DFT results

[r²SCAN] In2AuNb in P4/mmm: absolute value of the nuclear quadrupole coupling constant of indium = 291 MHz, highest-frequency In NQR line = 48.4 MHz
[r²SCAN] Ti3TaNb4 in Immm: elastic constant C44 = 11.1 GPa, elastic constant C55 = 33.9 GPa, elastic constant C66 = 36.5 GPa
[r²SCAN] VBaN3 in P2_1/m: per-atom electron population of the occupied Ba(5p) states = 5.9, occupied Ba 5p band center relative to the Fermi level = -13.46 eV, per-atom electron population of the occupied V(3d) states = 3.4, occupied V 3d band center relative to the Fermi level = -3.90 eV, per-atom electron population of the occupied N(2p) states = 3.9, occupied N 2p band center relative to the Fermi level = -4.77 eV
[r2SCAN+rVV10 shifted to the HSE06 gap] LiClO4·3H2O in P63mc: long-wavelength limit of the optical refractive index n_∞ = 1.54, ε_inf = 2.36, real part of the complex refractive index at 589 nm = 1.55, zero-frequency electronic birefringence Δn(0) = 0.037, refractive-index anisotropy at 589 nm = 0.037, constringence = 82; vs measured: refractive index 1.483 (at 589 nm, in the basal plane)